Simulation summary

compound  symmetry  method  remark  conduction-band effective mass [m0]
CoCl3  C2/m  r²SCAN+rVV10  -  2.05
Ca2AlGaO5  P1  N12  -  0.41
In₃AlGa₂As₃Sb₃  P31m, trigonal  r²SCAN  doubtful: the gap is so narrow that the bands may be inverted  0.04
BaPtTeO₆  P312, trigonal  PBEsol  -  1.21
Ba3MgGe2  Ibam  HSE06  -  0.28
Mg8N4H3F  R-3m  optB88-vdW  -  0.41
Cs₂PbCl₂At₂  I4/mmm, tetragonal  r²SCAN  -  0.34
GeSbTe  Pnna, orthorhombic  r²SCAN+D3(BJ)  -  0.41
InGa₃TeSe₃  Cm, monoclinic  LDA  -  0.10
Ag₂SnSe₃  Cmc2₁, orthorhombic  r²SCAN+D3(BJ)-ATM  doubtful: the gap is so narrow that the bands may be inverted  0.04
BeCdZnTe₃  P3m1, trigonal  GLLB-SC  -  0.13
Mg₂Cd₃Se₂Te₃  I4̄m2, tetragonal  PBEsol  -  0.11